DFT results

LaRhIr (Imma, No. 74) / PBEsol+SOC / plasma energy (a) 2.6 eV / plasma energy (b) 2.5 eV / plasma energy (c) 2.4 eV
antiperovskite Ni3CdN / r2SCAN / plasma energy 3.5 eV / root mean square Fermi speed 0.33 ×10⁶ m/s / states of both spins at Fermi level 0.48 per eV per atom / electron phonon coupling lambda 0.76 / transport electron phonon coupling 0.64 / phonon energy below which half of the transport coupling lies 14 meV
Hf2NbTe2 (I4/mmm, No. 139) / r2SCAN / plasma energy 3.5 eV / root mean square Fermi speed 0.52 ×10⁶ m/s / states of both spins at Fermi level 0.45 per eV per atom / electron phonon coupling lambda 0.38 / transport electron phonon coupling 0.41 / phonon energy below which half of the transport coupling lies 16 meV
PtSnSi (R-3m) / r2SCAN / plasma energy (a) 7.8 eV / plasma energy (c) 5.5 eV
La2CuSb4 (P-4m2) / r2SCAN / plasma energy (a) 5.6 eV / plasma energy (c) 1.3 eV
BaPtSn3 (I4mm) / PBEsol+SOC / plasma energy 3.9 eV / root mean square Fermi speed 0.69 ×10⁶ m/s / coupling weighted logarithmic mean phonon energy 10 meV / coupling weighted root mean square phonon energy 12 meV / lambda times mean square phonon energy 47 meV² / phonon energy below which half of lambda lies 10 meV
Pd6Sn2As (P-62m, No. 189) / r2SCAN / plasma energy 4.3 eV / root mean square Fermi speed 0.77 ×10⁶ m/s / coupling weighted logarithmic mean phonon energy 8.7 meV / coupling weighted root mean square phonon energy 12 meV / lambda times mean square phonon energy 33 meV² / phonon energy below which half of lambda lies 9.0 meV
NbAu2 (P6/mmm, No. 191) / PBEsol+SOC / plasma energy 4.7 eV / root mean square Fermi speed 0.70 ×10⁶ m/s / coupling weighted logarithmic mean phonon energy 16 meV / coupling weighted root mean square phonon energy 18 meV / lambda times mean square phonon energy 71 meV² / phonon energy below which half of lambda lies 19 meV
Ti5Ge4 (Pnma, No. 62) / PBEsol / plasma energy (a) 1.6 eV / plasma energy (b) 1.5 eV / plasma energy (c) 1.8 eV
Nb7B4C4 (Immm, No. 71) / r2SCAN / plasma energy 3.8 eV / root mean square Fermi speed 0.57 ×10⁶ m/s / coupling weighted logarithmic mean phonon energy 29 meV / coupling weighted root mean square phonon energy 41 meV / lambda times mean square phonon energy 670 meV² / phonon energy below which half of lambda lies 25 meV
Y2Ru (I4/mcm, No. 140) / r2SCAN / plasma energy (a) 3.1 eV / plasma energy (c) 3.7 eV
hexagonal Pd2Ge (P-62m, No. 189) / r2SCAN / plasma energy 4.9 eV / root mean square Fermi speed 0.82 ×10⁶ m/s / states of both spins at Fermi level 0.21 per eV per atom / electron phonon coupling lambda 0.31 / transport electron phonon coupling 0.35 / phonon energy below which half of the transport coupling lies 8.9 meV
ScMgRh4Al2 (P4/mmm) / r2SCAN / plasma energy 4.3 eV / root mean square Fermi speed 0.69 ×10⁶ m/s / coupling weighted logarithmic mean phonon energy 21 meV / coupling weighted root mean square phonon energy 26 meV / lambda times mean square phonon energy 55 meV² / phonon energy below which half of lambda lies 20 meV
HfNiAu (I4mm, No. 107) / PBEsol+SOC / plasma energy 4.3 eV / root mean square Fermi speed 0.54 ×10⁶ m/s / coupling weighted logarithmic mean phonon energy 13 meV / coupling weighted root mean square phonon energy 15 meV / lambda times mean square phonon energy 52 meV² / phonon energy below which half of lambda lies 15 meV
ThRh2B2C (I4/mmm, No. 139) / r2SCAN / plasma energy 4.4 eV / root mean square Fermi speed 0.73 ×10⁶ m/s / coupling weighted logarithmic mean phonon energy 22 meV / coupling weighted root mean square phonon energy 40 meV / lambda times mean square phonon energy 420 meV² / phonon energy below which half of lambda lies 19 meV
SrGaSi (P-6m2, No. 187) / r2SCAN / plasma energy 4.1 eV / root mean square Fermi speed 0.69 ×10⁶ m/s / coupling weighted logarithmic mean phonon energy 2.3 meV / coupling weighted root mean square phonon energy 6.8 meV / lambda times mean square phonon energy 170 meV² / phonon energy below which half of lambda lies 2.3 meV
L11 PtCu (R-3m, No. 166) / PBEsol+SOC / plasma energy (a) 7.2 eV / plasma energy (c) 4.3 eV
BaAuZn2Ge (I4mm, No. 107) / PBEsol+SOC / plasma energy 4.9 eV / root mean square Fermi speed 0.73 ×10⁶ m/s / states of both spins at Fermi level 0.37 per eV per atom / electron phonon coupling lambda 0.43 / transport electron phonon coupling 0.42 / phonon energy below which half of the transport coupling lies 9.9 meV
BaZn3 (Pmmn, No. 59) / r2SCAN / plasma energy (a) 5.4 eV / plasma energy (b) 4.8 eV / plasma energy (c) 2.0 eV
La4Ni2Rh (Fdd2) / r2SCAN / plasma energy (a) 2.0 eV / plasma energy (b) 2.4 eV / plasma energy (c) 2.1 eV
SrAu3Ge (P4/nmm, No. 129) / r2SCAN / plasma energy (a) 4.9 eV / plasma energy (c) 5.8 eV
YNiGa2 (Cmcm) / r2SCAN / plasma energy (a) 4.9 eV / plasma energy (b) 3.8 eV / plasma energy (c) 3.1 eV
Fe3Al2Si4 (Cmcm) / r2SCAN / plasma energy 3.2 eV / root mean square Fermi speed 0.54 ×10⁶ m/s / coupling weighted logarithmic mean phonon energy 29 meV / coupling weighted root mean square phonon energy 33 meV / lambda times mean square phonon energy 200 meV² / phonon energy below which half of lambda lies 27 meV
LaZn3Ge (Cmcm, No. 63) / r2SCAN / plasma energy (a) 4.8 eV / plasma energy (b) 4.8 eV / plasma energy (c) 4.2 eV